Calculated properties

Within r2SCAN+U, rhombohedral Mg2Ni3O8 (space group R-3m) (no spin) is found to have a volume of 9.7 Å³ per atom. Within DFT-PBE, orthorhombic BeAl2SeS3 (space group Ima2) is found to have a volume of 17.4 Å³ per atom. Within r2SCAN+rVV10, tetragonal CeTh2H6 (space group I4/mmm) is found to have a volume of 13.7 Å³ per atom. Within DFT-r2SCAN, hexagonal TiMoN2 (space group P6_3/mmc) (no spin) is found to have a volume of 9.8 Å³ per atom. Within r2SCAN+rVV10, tetragonal AgBrF5 (space group P4/m) is found to have a volume of 18.4 Å³ per atom. Within HSE06+D3, BeGeF4 (space group P21) is found to have a volume of 14.0 Å³ per atom. tetragonal ZrWZn (space group P-4m2) was studied in DFT-PBE, where its volume equals 17.8 Å³ per atom. cubic KNaCaPb (space group F-43m) was studied in DFT-r2SCAN, where its volume equals 31.6 Å³ per atom. Within DFT-r2SCAN, monoclinic Cs2NaTaS4 (space group P2_1/m) is found to have a volume of 33.1 Å³ per atom. Within DFT-r2SCAN, tetragonal Ti4FeCd (space group P4/mmm) is found to have a volume of 16.1 Å³ per atom. Within DFT-r2SCAN, SrTiF5 (space group P212121) is found to have a volume of 13.7 Å³ per atom. Cs3AuSe2 (space group R-3c) (no spin) was studied in DFT-PBE, where its volume equals 46.0 Å³ per atom. tetragonal Na2CoH5 (space group P4/mmm) was studied in DFT-r2SCAN, where its volume equals 10.2 Å³ per atom. Within DFT-r2SCAN, trigonal Ba2CoPtO6 (space group P-3m1) is found to have a volume of 14.1 Å³ per atom. orthorhombic WOs (space group Pmma) (no spin) was studied in DFT-PBE, where its volume equals 15.2 Å³ per atom. monoclinic Ag2TeSe2S (space group P2_1/c) was studied in HSEsol, where its volume equals 23.8 Å³ per atom. Within DFT-PBE, tetragonal La4Sc3O10 (space group I4/mmm) is found to have a volume of 14.2 Å³ per atom. rhombohedral LuHf4O3 (space group R-3m) was studied in DFT-HSE06, where its volume equals 14.7 Å³ per atom. monoclinic MoMnP (space group P2_1/m) was studied in DFT-r2SCAN, where its volume equals 13.5 Å³ per atom. Within DFT-HSE06, monoclinic KAgAu2Se2 (space group C2/c) is found to have a volume of 30.8 Å³ per atom. Within r2SCAN+U, Cr2Nb4O13 (space group C2/m) is found to have a volume of 13.1 Å³ per atom. tetragonal BaHgSnTe4 (space group I-4) was studied in DFT-r2SCAN, where its volume equals 39.4 Å³ per atom. Sr2GaOsO6 (space group P4/mmm) was studied in DFT-HSE06, where its volume equals 12.0 Å³ per atom. orthorhombic TiTaNb3Os3 (space group Pmma) was studied in DFT-r2SCAN, where its volume equals 16.0 Å³ per atom.